{"compound": "Ag2Mn3Br8", "space_group": "R-3m", "method": "r²SCAN+U+rVV10", "ΔHf [eV/atom]": -1.0}
{"compound": "Fe₇Ni₃", "space_group": "C2/m, monoclinic", "method": "r2SCAN", "ΔHf [eV/atom]": 0.0}
{"compound": "W₂MoTe₂Se₂S₂", "space_group": "P3m1, trigonal", "method": "r²SCAN+rVV10", "ΔHf [eV/atom]": -0.5}
{"compound": "Ba₂LaFeO₆", "space_group": "Fm3̄m, cubic", "method": "r²SCAN+U", "ΔHf [eV/atom]": -2.6}